Relaxed structures from a DFT study of interstitial H near the interface of amorphous HfO2 on amorphous Al2O3

They can include metastable forms and reference structures, such as a clean host or a free molecule. Learned potentials proposed many of the starting structures, and made any amorphous part.

A periodic cell (Al52HHf40O158, net moment 1 μB), relaxed in HSE06:
251
Lattice="11 0 0 0 11 0 0 0 23.3476" pbc="T T T"
Al 3.316 7.168 0.016
O 0.763 4.523 0.153
Hf 0.051 6.559 0.247
Hf 1.196 9.514 0.337
Hf 4.702 2.295 0.435
O 2.413 0.182 0.522
O 9.68 3.072 0.51
O 3.766 5.46 0.523
O 7.139 7.262 0.612
Hf 8.174 1.841 0.798
Hf 4.522 9.996 0.968
Hf 8.07 8.945 1.076
O 1.747 7.619 1.158
O 10.054 8.227 1.151
O 4.426 7.825 1.33
O 8.594 10.983 1.468
O 7.466 4.979 1.586
O 1.004 1.952 1.682
O 6.321 9.827 1.794
Hf 5.349 5.812 1.859
O 4.401 1.141 1.997
O 5.059 3.75 1.958
O 10.18 5.635 2.008
Hf 0.078 3.779 2.154
O 0.864 9.879 2.338
O 7.056 1.754 2.605
O 3.416 9.928 2.625
Hf 2.353 0.725 2.751
O 1.63 4.42 3.072
Hf 2.894 7.99 3.06
Hf 10.654 8.364 3.149
O 8.444 9.032 3.16
Hf 8.432 5.261 3.323
O 3.895 6.267 3.316
Hf 7.394 10.89 3.366
O 9.544 3.484 3.53
O 6.599 6.455 3.496
Hf 5.299 2.626 3.665
O 1.167 7.216 3.695
O 3.491 1.82 4.136
O 9.419 6.962 4.178
O 7.095 3.959 4.335
O 1.271 0.85 4.447
O 8.973 0.564 4.478
O 4.522 4.224 4.614
Hf 2.62 5.144 4.621
Hf 7.468 7.925 4.733
O 6.366 9.741 4.719
O 3.239 8.528 4.934
O 10.759 9.162 4.983
O 6.462 1.552 5.147
Hf 8.394 2.507 5.052
Hf 10.773 0.109 5.488
O 1.912 3.505 5.582
Hf 5.725 5.547 5.644
O 7.753 6.037 5.751
O 5.771 7.577 5.867
O 1.33 6.048 6.044
Hf 4.65 9.27 6.019
O 4.183 0.251 6.085
Hf 2.635 1.618 6.097
O 10.064 5.084 6.139
Hf 10.527 7.176 6.083
O 10.287 2.075 6.185
O 8.575 8.599 6.226
O 3.817 5.867 6.459
O 1.413 0.015 6.83
O 8.114 3.167 6.912
O 4.35 2.798 7.003
Hf 0.641 4.117 7.021
Hf 5.654 1.224 7.19
O 0.915 8.2 7.314
O 9.903 10.619 7.412
O 7.731 0.811 7.51
O 6.281 4.994 7.519
Hf 8.432 5.104 7.486
Hf 7.93 9.825 7.588
Hf 2.549 6.949 7.652
O 5.888 10.102 7.681
O 1.608 2.415 7.837
O 3.705 8.682 7.834
O 9.591 6.921 7.859
Hf 9.426 1.793 8.086
O 10.074 3.798 8.424
O 1.52 5.316 8.396
Hf 0.646 9.931 8.364
Hf 4.889 4.018 8.626
O 3.874 0.768 8.669
O 5.998 2.337 8.929
O 4.132 5.881 9.314
O 0.001 0.801 9.373
O 8.388 9.224 9.378
Hf 4.287 9.908 9.42
O 8.385 5.472 9.536
Hf 2.223 1.638 9.611
O 3.193 3.496 9.69
O 2.127 10.323 9.742
O 2.225 7.291 9.914
Hf 9.424 7.32 9.869
O 10.991 8.673 9.918
O 8.878 2.169 9.997
O 5.793 8.443 10.022
Hf 2.201 5.222 10.285
O 5.856 10.931 10.429
Hf 9.581 4.048 10.528
O 0.785 3.805 10.574
O 5.643 3.974 10.772
Hf 5.594 1.881 10.876
Hf 4.55 7.119 10.875
O 10.51 6.043 11.024
Hf 7.25 9.592 11.076
O 3.711 1.474 11.243
O 3.633 8.931 11.225
Hf 10.202 0.835 11.299
Hf 1.521 8.866 11.341
O 8.367 7.852 11.499
O 1.287 1.449 11.584
O 8.261 0.253 11.77
O 3.206 5.947 12.01
O 6.14 6.467 12.033
O 10.165 2.692 12.113
O 8.244 4.422 12.054
Al 6.51 4.719 12.074
O 0.001 10.108 12.108
Al 0.865 3.172 12.231
Al 2.741 1.193 12.728
O 6.491 2.066 12.686
Al 10.743 6.259 12.777
O 1.115 7.433 12.828
H 4.193 3.648 12.983
Al 7.482 7.304 12.979
O 6.832 9.072 13.002
O 0.634 4.76 13.12
O 2.134 10.462 13.235
Al 8.13 1.315 13.326
O 2.225 2.891 13.373
O 4.26 0.638 13.638
O 9.069 6.318 13.571
Al 2.738 6.606 13.631
O 9.834 0.723 13.679
O 6.589 4.579 13.87
Al 0.343 10.659 13.878
Al 8.375 4.528 13.977
O 3.538 8.193 14.002
Al 5.633 1.548 14.18
O 8.637 2.793 14.294
Al 3.587 10.02 14.269
O 7.019 0.46 14.516
O 4.37 5.861 14.486
Al 1.504 4.087 14.692
O 6.751 7.293 14.743
Al 6.831 9.694 14.664
O 0.863 1.19 14.901
Al 10.221 2.101 14.917
Al 4.891 7.524 15.022
Al 5.374 4.589 15.125
O 1.946 5.834 15.075
O 10.82 9.623 15.214
O 5.176 9.492 15.296
O 5.236 2.774 15.41
O 10.825 3.796 15.359
O 8.222 9.165 15.619
O 8.425 5.187 15.804
O 3.095 10.832 15.781
Al 8.204 7.286 15.886
Al 2.194 1.349 16.04
O 2.402 3.197 15.989
O 9.974 7.067 16.212
O 9.643 1.197 16.322
Al 10.24 5.175 16.444
Al 9.318 10.402 16.353
Al 0.048 8.443 16.507
O 4.301 7.331 16.682
Al 2.275 6.253 16.811
O 5.842 4.876 16.875
Al 4.344 10.311 17.012
Al 5.517 2.386 17.178
O 1.619 7.916 17.154
Al 7.623 4.662 17.333
O 5.325 0.71 17.396
O 7.254 2.848 17.374
O 0.726 5.497 17.353
O 7.353 7.154 17.479
Al 8.517 1.648 17.565
O 10.349 9.691 17.632
O 8.013 10.973 17.604
O 2.491 1.552 17.747
Al 2.539 3.388 17.782
Al 5.612 7.613 17.806
O 3.19 5.17 17.897
O 9.596 4.381 17.95
O 5.512 9.326 18.019
O 2.95 10.073 18.199
O 4.41 3.165 18.414
Al 4.899 4.978 18.448
Al 2.112 8.659 18.686
Al 6.841 10.276 18.677
O 1.173 3.54 18.953
Al 0.161 5.038 19.03
O 9.138 2.05 19.133
O 7.618 5.128 19.069
Al 2.688 0.511 19.248
O 5.314 6.579 19.168
Al 10.695 10.378 19.233
Al 8.005 6.982 19.264
O 9.721 6.894 19.514
O 7.632 8.878 19.485
O 0.86 0.635 19.553
Al 8.822 3.841 19.584
O 0.677 8.989 19.676
O 3.056 7.927 19.947
O 1.117 6.256 19.962
O 6.705 0.435 20.093
Al 1.006 2.306 20.203
O 2.757 1.996 20.285
O 5.354 4.443 20.267
Al 3.978 3.221 20.39
O 9.453 10.784 20.388
Al 8.267 1.281 20.525
O 10.27 4.224 20.549
Al 0.004 7.557 20.457
O 3.786 10.651 20.531
Al 2.692 6.319 20.78
O 7.836 3.041 20.851
Al 5.729 6.1 20.974
O 7.259 7.003 20.985
O 2.987 4.544 21.121
Al 3.984 8.898 21.139
Al 7.248 8.741 21.193
Al 5.285 0.317 21.252
O 5.07 2.257 21.422
O 5.663 9.389 21.539
Al 6.391 3.5 21.637
O 4.327 6.977 21.71
O 0.496 2.424 21.915
Al 9.542 10.636 22.132
O 0.069 8.085 22.167
O 8.482 1.021 22.303
Al 10.384 3.877 22.357
O 6.411 5.11 22.395
O 1.946 6.358 22.427
O 8.384 9.321 22.427
O 9.448 5.539 22.726
O 3.13 8.979 22.78
Al 2.514 4.58 22.896
O 0.074 10.954 22.885
O 5.172 0.405 23.029
O 2.838 2.82 23.232
Al 1.362 1.579 23.29
O 6.628 2.736 23.295
Al 7.783 5.732 23.333

A periodic cell (Al52HHf40O158, charge -1), relaxed in HSE06:
251
Lattice="11 0 0 0 11 0 0 0 23.3476" pbc="T T T"
Al 3.309 7.18 0.018
O 0.76 4.536 0.153
Hf 0.043 6.571 0.256
Hf 1.189 9.525 0.338
Hf 4.704 2.312 0.442
O 2.409 0.192 0.519
O 9.68 3.081 0.509
O 3.763 5.471 0.522
O 7.13 7.276 0.621
Hf 8.171 1.85 0.803
Hf 4.511 10.008 0.973
Hf 8.055 8.967 1.083
O 1.739 7.628 1.16
O 10.031 8.23 1.158
O 4.417 7.835 1.335
O 8.588 10.993 1.466
O 7.457 4.991 1.588
O 1.006 1.966 1.685
O 6.305 9.843 1.813
Hf 5.338 5.827 1.872
O 4.391 1.149 1.997
O 5.053 3.762 1.965
O 10.171 5.638 2.006
Hf 0.074 3.791 2.158
O 0.842 9.895 2.332
O 7.036 1.76 2.588
O 3.396 9.935 2.625
Hf 2.352 0.741 2.758
O 1.618 4.443 3.082
Hf 2.877 7.999 3.078
Hf 10.629 8.398 3.157
O 8.425 9.049 3.17
Hf 8.424 5.268 3.324
O 3.874 6.272 3.316
Hf 7.369 10.906 3.398
O 9.537 3.487 3.521
O 6.59 6.462 3.503
Hf 5.299 2.63 3.672
O 1.139 7.248 3.704
O 3.487 1.838 4.135
O 9.402 6.968 4.174
O 7.095 3.963 4.336
O 1.274 0.849 4.448
O 8.976 0.58 4.465
O 4.528 4.235 4.619
Hf 2.623 5.133 4.642
Hf 7.457 7.93 4.747
O 6.378 9.743 4.762
O 3.233 8.53 4.947
O 10.734 9.18 4.991
O 6.477 1.536 5.114
Hf 8.39 2.514 5.055
Hf 10.769 0.127 5.489
O 1.915 3.488 5.575
Hf 5.717 5.549 5.673
O 7.742 6.038 5.768
O 5.763 7.578 5.881
O 4.204 0.242 6.031
Hf 2.654 1.605 6.122
O 10.046 5.066 6.118
O 1.316 6.028 6.05
Hf 10.511 7.154 6.078
Hf 4.622 9.258 6.081
O 10.283 2.087 6.185
O 8.575 8.575 6.246
O 3.809 5.877 6.464
O 1.4 0.007 6.827
O 8.096 3.158 6.917
O 4.352 2.801 6.992
Hf 0.633 4.096 7.009
Hf 5.623 1.205 7.232
O 0.903 8.181 7.3
O 9.879 10.627 7.406
O 7.703 0.814 7.521
O 6.272 4.978 7.539
Hf 8.429 5.094 7.495
Hf 7.907 9.823 7.584
Hf 2.531 6.94 7.684
O 5.872 10.098 7.704
O 1.613 2.418 7.824
O 9.606 6.887 7.863
O 3.691 8.675 7.887
Hf 9.404 1.789 8.09
Hf 0.621 9.904 8.345
O 10.064 3.8 8.418
O 1.593 5.227 8.38
O 3.799 0.719 8.532
Hf 4.873 4.005 8.646
O 5.904 2.297 8.982
O 0.011 0.796 9.349
O 4.112 5.872 9.327
O 8.339 9.193 9.361
O 8.367 5.465 9.538
Hf 4.277 9.97 9.513
Hf 2.184 1.571 9.588
O 2.085 10.278 9.723
O 3.228 3.41 9.807
O 2.112 7.237 9.879
Hf 9.383 7.308 9.879
O 10.935 8.684 9.902
O 8.889 2.157 9.989
O 5.764 8.474 10.045
Hf 2.198 5.194 10.303
Hf 9.574 4.033 10.538
O 5.878 10.993 10.459
O 0.756 3.816 10.585
O 5.7 4.044 10.713
Hf 4.586 7.097 10.882
Hf 5.455 1.968 10.987
O 10.486 6.055 11.033
O 3.635 1.106 11.098
Hf 7.244 9.628 11.094
O 3.581 8.868 11.217
Hf 10.238 0.803 11.29
Hf 1.484 8.813 11.309
O 8.352 7.865 11.512
O 1.287 1.454 11.567
O 8.374 0.151 11.785
O 3.204 5.96 11.998
O 10.145 2.665 12.099
O 8.278 4.465 12.074
Al 6.536 4.71 12.072
O 6.152 6.464 12.052
O 0.047 10.092 12.121
Al 0.847 3.147 12.239
O 6.743 2.036 12.526
Al 2.793 1.167 12.691
H 4.619 2.779 12.746
Al 10.736 6.251 12.785
O 1.115 7.417 12.834
Al 7.483 7.324 12.998
O 6.805 9.081 13.02
O 0.622 4.747 13.123
Al 8.202 1.321 13.326
O 2.143 10.5 13.303
O 2.178 2.841 13.388
O 4.354 0.54 13.536
O 9.076 6.34 13.598
Al 2.752 6.613 13.627
O 9.887 0.731 13.7
Al 5.596 1.724 13.937
O 6.591 4.519 13.865
Al 0.38 10.666 13.909
Al 8.385 4.53 13.992
O 3.561 8.199 14.001
O 8.696 2.81 14.311
Al 3.632 10.032 14.263
O 6.988 0.556 14.471
O 4.381 5.852 14.461
Al 6.812 9.81 14.645
Al 1.522 4.081 14.682
O 6.757 7.239 14.742
O 0.861 1.177 14.992
Al 10.254 2.107 14.957
Al 4.913 7.515 15.01
Al 5.363 4.569 15.112
O 1.962 5.837 15.069
O 10.818 9.616 15.225
O 5.199 9.478 15.328
O 5.232 2.755 15.399
O 10.862 3.801 15.396
O 8.197 9.2 15.588
O 8.445 5.176 15.814
O 3.186 10.905 15.769
Al 8.197 7.317 15.874
Al 2.235 1.38 16.04
O 2.441 3.221 15.99
O 9.962 7.081 16.232
O 9.636 1.196 16.337
Al 9.314 10.404 16.353
Al 10.258 5.187 16.454
Al 0.048 8.446 16.519
O 4.277 7.303 16.664
Al 2.317 6.273 16.802
O 5.844 4.893 16.857
Al 4.359 10.321 17.015
Al 5.53 2.35 17.151
O 1.625 7.929 17.155
Al 7.612 4.67 17.317
O 7.255 2.856 17.366
O 0.753 5.522 17.352
O 5.383 0.678 17.516
O 7.34 7.182 17.465
Al 8.509 1.649 17.567
O 10.341 9.694 17.641
O 8.007 10.976 17.608
O 2.529 1.572 17.75
Al 2.567 3.405 17.779
Al 5.592 7.606 17.789
O 3.203 5.177 17.914
O 9.639 4.405 17.977
O 5.467 9.305 18.032
O 2.936 10.092 18.181
O 4.438 3.165 18.401
Al 4.918 4.971 18.441
Al 6.765 10.336 18.646
Al 2.109 8.676 18.684
O 1.199 3.545 18.953
Al 0.188 5.032 19.018
O 7.624 5.147 19.048
O 9.13 2.066 19.132
Al 2.693 0.525 19.241
O 5.314 6.577 19.159
Al 7.984 7.03 19.248
Al 10.692 10.393 19.233
O 0.862 0.654 19.541
O 9.69 6.969 19.533
O 7.582 8.926 19.468
Al 8.83 3.865 19.58
O 0.684 9.012 19.686
O 3.054 7.937 19.942
O 1.099 6.271 19.968
O 6.697 0.457 20.113
Al 1.015 2.317 20.205
O 2.765 2.002 20.292
O 5.357 4.45 20.269
Al 3.983 3.231 20.39
O 9.456 10.802 20.395
Al 8.263 1.297 20.526
Al 10.995 7.582 20.463
O 3.785 10.658 20.525
O 10.282 4.234 20.552
Al 2.684 6.33 20.775
O 7.843 3.066 20.854
Al 5.726 6.116 20.967
O 7.243 7.034 20.973
O 2.985 4.554 21.118
Al 3.98 8.906 21.14
Al 7.235 8.775 21.177
Al 5.279 0.331 21.262
O 5.068 2.275 21.434
Al 6.394 3.516 21.639
O 5.651 9.405 21.561
O 4.322 6.988 21.706
O 0.5 2.433 21.916
Al 9.533 10.649 22.138
O 0.07 8.104 22.178
O 8.477 1.039 22.304
Al 10.383 3.889 22.358
O 6.414 5.13 22.388
O 1.943 6.369 22.426
O 8.37 9.338 22.428
O 9.442 5.553 22.728
O 3.122 8.988 22.78
Al 2.512 4.593 22.894
O 0.066 10.966 22.89
O 5.166 0.421 23.037
O 2.838 2.834 23.237
Al 1.362 1.592 23.294
O 6.628 2.755 23.297
Al 7.777 5.749 23.339

A periodic cell (Al52HHf40O158, charge -1), relaxed in HSE06:
251
Lattice="11 0 0 0 11 0 0 0 23.3476" pbc="T T T"
Al 3.311 7.173 0
O 0.763 4.532 0.152
Hf 0.046 6.564 0.246
Hf 1.192 9.515 0.322
Hf 4.709 2.327 0.433
O 2.417 0.186 0.513
O 9.683 3.086 0.512
O 3.765 5.467 0.511
O 7.121 7.26 0.636
Hf 8.175 1.854 0.799
Hf 4.513 10.005 0.943
O 1.745 7.621 1.147
O 10.032 8.224 1.149
Hf 8.054 8.954 1.067
O 4.419 7.834 1.314
O 8.584 10.99 1.466
O 7.471 4.979 1.586
O 1.007 1.956 1.679
Hf 5.351 5.835 1.849
O 6.306 9.837 1.787
O 4.39 1.173 1.995
O 5.065 3.772 1.958
O 10.181 5.638 2.01
Hf 0.075 3.784 2.152
O 0.864 9.873 2.328
O 7.043 1.761 2.597
O 3.419 9.938 2.608
Hf 2.354 0.732 2.746
Hf 2.882 8.001 3.043
O 1.628 4.428 3.064
Hf 10.642 8.372 3.142
O 8.424 9.038 3.154
Hf 8.426 5.26 3.324
O 3.885 6.279 3.304
Hf 7.376 10.896 3.364
O 9.537 3.482 3.523
O 6.59 6.457 3.491
Hf 5.29 2.633 3.66
O 1.156 7.224 3.678
O 3.484 1.824 4.136
O 9.402 6.965 4.17
O 7.087 3.961 4.332
O 1.26 0.854 4.434
O 8.96 0.569 4.471
O 4.51 4.23 4.612
Hf 2.61 5.155 4.62
Hf 7.45 7.928 4.725
O 6.353 9.742 4.716
O 3.219 8.547 4.916
O 10.736 9.171 4.97
O 6.45 1.549 5.133
Hf 8.38 2.507 5.051
Hf 10.762 0.115 5.481
O 1.904 3.505 5.568
Hf 5.704 5.551 5.652
O 7.733 6.041 5.754
O 5.753 7.58 5.855
O 1.294 6.049 6.024
Hf 4.627 9.266 6.018
O 4.171 0.248 6.075
Hf 2.627 1.62 6.095
O 10.034 5.072 6.124
Hf 10.487 7.169 6.077
O 10.273 2.081 6.18
O 8.562 8.588 6.223
O 3.79 5.889 6.438
O 1.399 0.011 6.815
O 8.087 3.159 6.91
O 4.339 2.794 7.009
Hf 0.616 4.093 7.001
Hf 5.631 1.216 7.198
O 0.876 8.206 7.29
O 9.883 10.62 7.4
O 7.707 0.803 7.51
O 6.256 4.996 7.522
Hf 8.414 5.095 7.487
Hf 2.492 6.95 7.64
Hf 7.913 9.817 7.585
O 5.872 10.084 7.677
O 1.597 2.4 7.822
O 3.682 8.668 7.823
O 9.576 6.904 7.857
Hf 9.403 1.788 8.093
O 10.056 3.792 8.416
O 1.541 5.261 8.351
Hf 0.628 9.934 8.356
O 3.874 0.737 8.656
Hf 4.877 4.02 8.653
O 5.983 2.331 8.93
O 4.122 5.895 9.331
O 10.986 0.794 9.358
O 8.355 9.203 9.368
Hf 4.288 9.869 9.42
O 8.362 5.465 9.531
Hf 2.232 1.627 9.603
O 3.17 3.499 9.672
O 2.119 10.301 9.73
O 2.065 7.263 9.826
Hf 9.393 7.309 9.871
O 10.932 8.708 9.904
O 8.841 2.168 9.982
O 5.801 8.421 10.025
Hf 2.17 5.235 10.27
O 5.846 10.915 10.438
Hf 9.556 4.034 10.54
O 0.755 3.827 10.58
O 5.637 3.982 10.772
Hf 5.601 1.879 10.873
Hf 4.634 7.055 10.906
O 10.487 6.057 11.026
Hf 7.252 9.591 11.097
O 3.705 1.491 11.211
O 3.607 8.838 11.168
Hf 10.228 0.792 11.299
Hf 1.5 8.809 11.295
O 8.355 7.845 11.511
O 1.297 1.446 11.551
O 8.309 0.2 11.772
O 3.182 5.974 11.968
O 10.146 2.655 12.081
O 8.265 4.436 12.078
O 6.17 6.403 12.068
O 0.047 10.091 12.121
Al 0.837 3.161 12.227
Al 6.51 4.618 12.151
O 6.633 2.111 12.581
Al 2.766 1.216 12.722
Al 10.739 6.259 12.781
O 1.116 7.426 12.816
Al 7.488 7.283 13.003
O 6.809 9.06 13.009
O 0.597 4.75 13.123
Al 8.166 1.338 13.326
O 2.159 10.509 13.288
O 2.142 2.854 13.392
H 4.667 3.273 13.531
O 4.324 0.627 13.55
O 9.086 6.331 13.602
Al 2.767 6.611 13.618
O 9.876 0.728 13.684
O 6.65 4.567 13.946
Al 0.38 10.661 13.908
Al 8.414 4.538 14.03
O 3.584 8.203 13.974
Al 5.57 1.761 14.063
O 8.698 2.803 14.305
Al 3.652 10.053 14.259
O 4.371 5.838 14.429
O 6.978 0.541 14.454
Al 6.815 9.79 14.638
Al 1.506 4.095 14.684
O 6.767 7.265 14.743
Al 10.256 2.1 14.95
O 0.868 1.17 14.986
Al 5.228 4.38 14.975
Al 4.919 7.474 14.992
O 1.958 5.848 15.054
O 10.822 9.614 15.22
O 5.197 9.495 15.314
O 10.856 3.796 15.401
O 5.301 2.623 15.611
O 8.2 9.208 15.598
O 3.205 10.916 15.774
O 8.47 5.162 15.855
Al 8.2 7.326 15.885
Al 2.247 1.388 16.036
O 2.455 3.229 15.978
O 9.96 7.085 16.247
O 9.642 1.202 16.338
Al 9.303 10.412 16.369
Al 10.263 5.183 16.489
Al 0.048 8.449 16.519
O 4.245 7.288 16.64
O 5.781 4.865 16.836
Al 2.345 6.285 16.786
Al 4.35 10.31 17.032
O 1.625 7.934 17.151
Al 5.57 2.306 17.316
Al 7.516 4.696 17.292
O 0.787 5.519 17.34
O 7.282 2.866 17.484
O 7.318 7.168 17.452
Al 8.551 1.661 17.599
O 10.343 9.7 17.64
O 8.004 10.999 17.617
O 5.394 0.625 17.674
O 2.546 1.575 17.746
Al 2.576 3.408 17.773
Al 5.569 7.577 17.767
O 3.2 5.17 17.915
O 9.726 4.4 18.027
O 5.454 9.269 18.004
O 2.926 10.093 18.181
Al 4.906 4.964 18.433
O 4.423 3.152 18.467
Al 6.714 10.368 18.625
Al 2.104 8.674 18.682
O 1.237 3.533 18.968
Al 0.228 5.006 19.009
O 7.648 5.166 19.019
Al 2.699 0.525 19.244
O 9.196 2.054 19.16
O 5.302 6.568 19.151
Al 7.967 7.049 19.239
Al 10.694 10.391 19.235
O 7.537 8.944 19.449
O 0.866 0.65 19.534
Al 8.852 3.874 19.562
O 9.66 7.043 19.552
O 0.692 9.018 19.691
O 3.056 7.934 19.934
O 1.088 6.278 19.96
O 6.711 0.457 20.138
Al 1.014 2.305 20.211
O 2.763 1.982 20.323
O 5.367 4.454 20.277
Al 3.977 3.227 20.393
O 9.46 10.785 20.4
Al 8.28 1.298 20.529
Al 10.989 7.593 20.462
O 3.804 10.651 20.516
O 10.297 4.236 20.565
O 7.846 3.07 20.828
Al 2.678 6.328 20.762
Al 5.724 6.117 20.964
O 7.229 7.048 20.966
O 2.982 4.555 21.112
Al 3.986 8.902 21.131
Al 7.227 8.792 21.159
Al 5.285 0.338 21.265
O 5.07 2.281 21.439
Al 6.401 3.522 21.624
O 5.646 9.406 21.594
O 4.319 6.988 21.701
O 0.5 2.423 21.922
Al 9.538 10.643 22.139
O 0.083 8.111 22.182
O 8.498 1.046 22.307
Al 10.39 3.882 22.354
O 6.418 5.133 22.391
O 1.94 6.364 22.416
O 8.367 9.336 22.422
O 9.445 5.556 22.729
O 3.117 8.986 22.767
Al 2.511 4.59 22.887
O 0.068 10.963 22.895
O 5.172 0.437 23.039
O 2.839 2.835 23.234
Al 1.37 1.586 23.289
O 6.641 2.76 23.288
Al 7.782 5.742 23.339
